Formula & Theory & Remark & Result \\
\hline
interface of In$_{0.5}$Al$_{0.3125}$Ga$_{0.1875}$As with In$_{0.125}$Ga$_{0.875}$As$_{0.125}$Sb$_{0.875}$, (001) orientation, at the in-plane lattice constant of InP & HSE06 + spin-orbit coupling & - & conduction band step from In$_{0.5}$Al$_{0.3125}$Ga$_{0.1875}$As to In$_{0.125}$Ga$_{0.875}$As$_{0.125}$Sb$_{0.875}$ 0.421 eV; valence band step from In$_{0.125}$Ga$_{0.875}$As$_{0.125}$Sb$_{0.875}$ to In$_{0.5}$Al$_{0.3125}$Ga$_{0.1875}$As -1.02 eV; calculated bandgap of In$_{0.5}$Al$_{0.3125}$Ga$_{0.1875}$As 1.11 eV; calculated bandgap of In$_{0.125}$Ga$_{0.875}$As$_{0.125}$Sb$_{0.875}$ 0.517 eV \\
Ru (10$\bar{1}$1) (P6$_{3}$/mmc) deposited on B$_{4}$C (010) (Cm) & r²SCAN+rVV10 with HSE06 band edges & this method failed a lab check: a barrier's change between two metals on one substrate & n-SBH 2.32 eV; p-SBH 1.46 eV \\